{"formula": "non-crystalline In–Ga–Zn oxide with [In]:[Ga]:[Zn] = 3:1:1", "case": "In atom (with a share of the trapped electrons; neighbours O at 2.08, 2.11 and 2.14 Å; nearest metal In at 2.76 Å; 1.56 Å from the defect) at an O vacancy with one H 3.6 Å away (charge -1; as H on metal; the missing O was bonded to 2 In and 1 Zn; the metals nearest to the vacant site are In at 1.6 Å, In at 2.1 Å, In at 2.2 Å, Zn at 2.6 Å and Zn at 3.1 Å)", "xc": "HSE06 on r2SCAN geometries", "remark": "such values missed their lab check, which had only other elements; a learned potential made the glass; it may ionize in a larger cell; metals trap two of the electrons, and in HSE06 such forms are almost never as stable as charge +1", "quadrupole coupling C_Q of ¹¹⁵In [MHz]": 296, "field-gradient asymmetry η": 0.76}